Crystal & Symmetry & Case & Method & r2SCAN+U energy of the highest occupied 4f state [eV] & Lowest-lying empty 4f level position calculated with r2SCAN + Hubbard U [eV] \\
\hline
SmCrO3 & Pnma & U: 5, valence: 3 & r2SCAN+U, with Sm³⁺ and U = 5 eV & -4.3 & 1.7 \\
orthorhombic GdAlO$_3$ & - & U: 5, valence: 3 & r2SCAN+U, with Gd³⁺ and U = 5 eV & -4.8 & 7.0 \\